Compound & System & Functional & Remark & Result \\
\hline
amorphous mixed oxide of indium, gallium and zinc in the atomic proportions 2:1:3 & O atom (bonded to 2 Ga and 1 Zn; 3.23 Å from the defect) at interstitial H (charge +1; as a hydroxyl; nearest metals Ga at 2.4 Å, Zn at 2.6 Å, Zn at 2.7 Å, In at 2.7 Å and Ga at 3.0 Å) & r²SCAN & such values missed their lab check; a learned potential made the glass & ¹⁷O quadrupolar coupling constant C_Q 3.73 MHz; quadrupole asymmetry parameter η 0.82 \\
amorphous In-Zn mixed oxide with a molar In-to-Zn ratio of 1:1 & Zn atom (bonded to 5 O at 1.96 to 2.15 Å), melt-quench model no. 5, without defects & LAK on r2SCAN geometries & such values missed their lab check; a learned potential made the glass & ⁶⁷Zn C_Q 14.7 MHz \\
the Mo adatom on Si-terminated C11b MoSi2(101) & ideal cut, lowest-energy termination & RPBE & the same calculation in r2SCAN missed its lab check on pure metals' adatoms; a lower path may exist; this ideal face wouldn't be stable in equilibrium & E$_{m⊥}$, migration barrier perpendicular to the [010] direction 1.55 eV \\
an intermediate of the gas-phase ligand exchange WO(CH3)3F + Al(CH3)3 → WO(CH3)4 + Al(CH3)2F & singlet, with both the old and the new bonds & ωB97X-V & - & total Hirshfeld charge of the reactant 1 fragment 0.03 e \\